Simulation summary

crystal	case	theory	remark	E_elec(products) − E_elec(reactants) [eV]	reaction free energy at 200 °C with each gas at 1 bar [eV]	reaction free energy at 300 °C with each gas at 1 bar [eV]	reaction free energy at 400 °C with each gas at 1 bar [eV]
reaction TiCpCl3(g) + 7 SiH3Cl(g) → TiSi2(s) + 5 SiCl2(g) + 5/2 C2H2(g) + 21/2 H2(g)	-	rev-vdW-DF2	this method missed its lab check, putting depositions too far uphill	12.33	5.26	3.96	2.65
the reaction [Al(N(CH3)2)3]2(g) + 1/2 [NiCl2]2(g) → Ni(s) + 2 Al(N(CH3)2)2Cl(g) + 2 CH3NCH2(g) + H2(g)	-	r²SCAN+rVV10//rev-vdW-DF2	this method missed its lab check, putting depositions too far uphill	2.41	-0.71	-1.28	-1.84
reaction Cu(hfac)2(g) + 4 O2(g) + 2 NH3(g) → Cu(s) + Hhfac(g) + 5 CO2(g) + N2(g) + 6 HF(g)	Hhfac: hexafluoroacetylacetone (enol), hfac: hexafluoroacetylacetonate	optB88-vdW//rev-vdW-DF2	this method missed its lab check, putting depositions too far uphill	-18.57	-23.00	-23.86	-24.73
deposition of solid W from gaseous W(C₆H₆)₂ and (CH₃)₂NNH₂ by W(C₆H₆)₂ + 6 (CH₃)₂NNH₂ → W + 6 CH₃NCH₂ + 6 HCN + 6 CH₄, with all other species gaseous	-	RPBE//rev-vdW-DF2	this method missed its lab check, putting depositions too far uphill	-1.23	-11.20	-13.01	-14.81
reaction Co(Me-amd)2(g) + 2 HCHO(g) → Co(s) + 2 C2H2(g) + 4 HCN(g) + 2 CO(g) + 7 H2(g)	Me-amd: N,N'-dimethylacetamidinate	r²SCAN+rVV10//rev-vdW-DF2	this method missed its lab check, putting depositions too far uphill	13.24	3.56	1.94	0.29
reaction 5 MoCl4(g) + 29/3 SiH3CH3(g) → Mo5Si3(s) + 20/3 SiCl3CH3(g) + 13 H2(g) + 3 CH4(g)	-	rev-vdW-DF2	this method missed its lab check, putting depositions too far uphill	-19.53	-22.27	-22.79	-23.35
the reaction 5 Ni(CH2CHCH2)Cp(g) + 13 Al(C2H5)3(g) → Ni5Al3(s) + 5 Al(C2H5)2Cp(g) + 5 Al(CH2CHCH2)(C2H5)2(g) + 19 C2H4(g) + 19/2 H2(g)	-	optB88-vdW//rev-vdW-DF2	this method missed its lab check, putting depositions too far uphill	7.60	-7.13	-9.71	-12.25
reaction Zr(CH3O)(MeCp)2(CH3)(g) + Si2H6(g) → ZrSi2(s) + MeCpH(g) + cyclo[C(CH2)CHCHCHCH](g) + 1/2 C2H4(g) + HCHO(g) + 4 H2(g)	MeCpH: 1-methylcyclopentadiene	r²SCAN+rVV10//rev-vdW-DF2	this method missed its lab check, putting depositions too far uphill	4.83	0.99	0.30	-0.39
reaction 2 Ni(iPr-dad)2(g) + 3/2 [Al(N(CH3)2)3]2(g) → Ni2Al3(s) + 9 CH3NCH2(g) + 8 CH3CCH(g) + 8 HCN(g) + 33/2 H2(g)	iPr-dad: 1,4-diisopropyl-1,4-diazabutadiene	r²SCAN+rVV10//rev-vdW-DF2	this method missed its lab check, putting depositions too far uphill	49.66	15.73	9.85	3.94
reaction 5 TiCpCl3(g) + 3 SiCl4(g) + 16 H2(g) → Ti5Si3(s) + 5 CpH(g) + 27 HCl(g)	-	RPBE//rev-vdW-DF2	this method missed its lab check, putting depositions too far uphill	24.23	18.13	16.82	15.55
reaction 3 MoO2Br2(g) + 4 NH3(g) → Mo(s) + 2 MoOBr3(g) + 2 H2(g) + 2 N2(g) + 4 H2O(g)	-	r²SCAN+rVV10//rev-vdW-DF2	this method missed its lab check, putting depositions too far uphill	3.84	1.27	0.84	0.40
the reaction Cu(hfac)(vtms)(g) + 2 Al(CH3)3(g) + 2 H2(g) → CuAl(s) + Al(hfac)(CH3)2(g) + vtms(g) + 4 CH4(g)	hfac: hexafluoroacetylacetonate, vtms: vinyltrimethylsilane, SiC5H12	r²SCAN+rVV10//rev-vdW-DF2	this method missed its lab check, putting depositions too far uphill	-5.42	-5.38	-5.44	-5.48
reaction 1/2 [ScCl3]2(g) + 5/2 SiH2I2(g) → ScSi(s) + 3/2 SiCl2(g) + 5/2 H2(g) + 5 I(g)	-	RPBE//rev-vdW-DF2	this method missed its lab check, putting depositions too far uphill	11.68	8.52	7.89	7.26
reaction Ru(acac)2(CO)2(g) + 25/3 O3(g) → Ru(s) + 12 CO2(g) + 7 H2O(g)	acac: acetylacetonate	optB88-vdW//rev-vdW-DF2	this method missed its lab check, putting depositions too far uphill	-62.31	-68.41	-69.72	-71.01
reaction Rh(MeCp)(chd)(g) + 33/2 O3(g) → Rh(s) + C6H6(g) + 6 CO2(g) + 33/2 O2(g) + 9/2 H2O(g)	chd: 1,3-cyclohexadiene	r²SCAN+rVV10//rev-vdW-DF2	this method missed its lab check, putting depositions too far uphill	-64.23	-71.25	-72.77	-74.25
the reaction Ir(CH2CHCH2)3(g) → Ir(s) + CH2CCH2(g) + 3 C2H2(g) + 5/2 H2(g)	-	optB88-vdW//rev-vdW-DF2	this method missed its lab check, putting depositions too far uphill	7.25	2.45	1.61	0.78
reaction Co(acac)2(g) + 2 SiH4(g) → CoSi2(s) + 2 CH3CCH(g) + 2 HCHO(g) + 2 CO(g) + 5 H2(g)	acac: acetylacetonate	rev-vdW-DF2	this method missed its lab check, putting depositions too far uphill	6.67	0.30	-0.84	-2.00
the reaction 4 Al(CH3CH(CH2)CH3)3(g) + TiCpCl3(g) → TiAl(s) + 3 AlCl(g) + 12 CH3C(CH2)CH3(g) + 5/3 CH3CCH(g) + 31/6 H2(g)	-	RPBE//rev-vdW-DF2	this method missed its lab check, putting depositions too far uphill	11.90	-2.18	-4.73	-7.28
overall reaction MoCl₄(g) + 10/3 SiH₃N(CH₃)₂(g) -> MoSi₂(s) + 4/3 SiCl₃N(CH₃)₂(g) + 2 CH₃NCH₂(g) + 6 H₂(g)	-	RPBE//rev-vdW-DF2	this method missed its lab check, putting depositions too far uphill	-1.42	-4.37	-4.88	-5.41
reaction 3/4 ZrSi2(s) + SiHCl3(g) → 5/2 Si(s) + 3/4 ZrCl4(g) + 1/2 H2(g)	-	rev-vdW-DF2	this method missed its lab check, putting depositions too far uphill	-0.47	-0.63	-0.66	-0.70
reaction 7 Ti5Si3(s) + SiH3N(CH3)2(g) → 11/2 Ti5Si4(s) + 9/2 TiH2(s) + 2 TiC(s) + TiN(s)	-	optB88-vdW//rev-vdW-DF2	not checked against measurements	-10.10	-8.92	-8.58	-8.24
the reaction 5 Ti(N(CH3)2)4(g) + 4 SiHCl3(g) → Ti5Si4(s) + 20 CH3NCH2(g) + 6 H2(g) + 12 HCl(g)	-	r²SCAN+rVV10//rev-vdW-DF2	this method missed its lab check, putting depositions too far uphill	38.20	15.31	11.25	7.17
reaction 3 TaSi2(s) + TaH3Cp2(g) → 6 SiC(s) + 4 TaC(s) + 13/2 H2(g)	-	RPBE//rev-vdW-DF2	this method missed its lab check, putting depositions too far uphill	-2.14	-6.11	-6.68	-7.26
reaction Ti(CH3)2Cp2(g) + 16 H2(g) → Ti(s) + 12 CH4(g)	-	r²SCAN+rVV10//rev-vdW-DF2	this method missed its lab check, putting depositions too far uphill	-12.74	-8.15	-7.69	-7.17